Simulation summary

Q: What does r2SCAN+rVV10 give for (cyclopentadienyl)tris(dimethylamido)hafnium adsorbed on a full inhibitor layer of benzotriazole (bound by benzotriazole → C6H5N3*; 2.0 per nm²) on bare W(110) (1.48 nm² cell) (remark: the adsorbed precursor has a lower state, perhaps behind a barrier)?
A: The d_min(N_molecule–H_inhibitor) is 2.35 Å, the Δz of the precursor's Hf from the undisturbed layer's top heavy atom, positive above it is 2.0 Å and the Bader charge of the adsorbate is 0.02 e.

Q: What does r2SCAN+rVV10 give for tetrakis(dimethylamido)hafnium adsorbed on a full inhibitor layer of aniline (bound by aniline + OH* → C6H6N* + H2O; 2.7 per nm²), less one molecule per cell, on amorphous TiO2 with 4.1 OH per nm² (1.46 nm² cell) (remark: one patch of a glass that a learned potential made)?
A: The d_min(N_molecule–H_inhibitor) is 2.38 Å, the shortest adsorbate–surface N–Ti distance (N of the adsorbate, Ti of the surface) is 2.11 Å, the shortest adsorbate–surface Hf–O distance (Hf of the adsorbate, O of the surface) is 2.15 Å, the Δz of the precursor's Hf from the undisturbed layer's top heavy atom, positive above it is -1.7 Å and the Bader charge of the adsorbate is 0.24 e.

Q: What does r2SCAN+rVV10 give for bis(tert-butylimido)bis(dimethylamido)molybdenum adsorbed on a full inhibitor layer of aniline (bound by aniline → C6H6N* + ½ H2; 2.6 per nm²) on clean Mo(110) (cell footprint 1.54 nm²)?
A: The d_min(N_molecule–H_inhibitor) is 2.53 Å, the Δz of the precursor's Mo from the undisturbed layer's top heavy atom, positive above it is 3.7 Å and the Bader charge of the adsorbate is 0.00 e.

Task: estimate the r2SCAN+rVV10 result for tetrakis(dimethylamido)hafnium adsorbed on a full inhibitor layer of benzotriazole (bound by benzotriazole + NH2* → C6H4N3* + NH3; 3.4 per nm²) on a-Si3N4 with 4.3 NH2/nm² and 4.3 NH/nm² (cell footprint 1.16 nm²) (remark: one patch of a glass that a learned potential made; the slab has a lower form).
Answer: d_min(N_molecule–H_inhibitor) 2.33 Å, Δz of the precursor's Hf from the undisturbed layer's top heavy atom, positive above it 2.1 Å and Bader charge of the adsorbate 0.01 e

Q: What does r2SCAN+rVV10 give for tetrakis(dimethylamido)hafnium adsorbed on a full inhibitor layer of hexanethiol (bound by HexSH + OH* → C6H13S* + H2O; 4.2 per nm²), less one molecule per cell, on amorphous HfO2 with 6.7 OH per nm² (1.19 nm² cell) (remark: one patch of a glass that a learned potential made; the reference layer relaxed to a lower form)?
A: The d_min(N_molecule–H_inhibitor) is 2.56 Å, the Δz of the precursor's Hf from the undisturbed layer's top heavy atom, positive above it is 1.2 Å and the Bader charge of the adsorbate is 0.01 e.

Task: estimate the r2SCAN+rVV10 result for tetrakis(dimethylamido)hafnium adsorbed on a full inhibitor layer of 3-hexyne (bound by hexyne → C6H9* + ½ H2; 2.8 per nm²) on TiN (100), bare (cell footprint 1.78 nm²) (remark: its electronic state is in doubt).
Answer: d_min(N_molecule–H_inhibitor) 2.55 Å, Δz of the precursor's Hf from the undisturbed layer's top heavy atom, positive above it 2.1 Å and Bader charge of the adsorbate 0.01 e